First-principles data

Task: estimate the GGA-PBEsol result for Ti3NbSb2 [#115].
Answer: atomic volume 18 Å3/atom